{"compound": "surface vacancy in fcc Cu(111)", "system": "larger supercell (150 sites), unreconstructed surface", "method": "DFT-PBEsol", "remark": "the same calculation in r2SCAN missed its lab check on pure metals' adatoms", "Em [eV]": 0.75}
{"compound": "gaseous GeH(OH)2", "system": "name: hydridodihydroxogermanium", "method": "PBE0-D3(BJ)//ωB97X-D3(BJ)", "remark": "not checked against measurements", "vertical ionisation energy (VIE) [eV]": 8.62, "IE_ad [eV]": 7.50, "EA_v [eV]": 1.02, "adiabatic electron affinity (AEA) [eV]": 1.82, "vertical detachment energy of the anion [eV]": 2.48}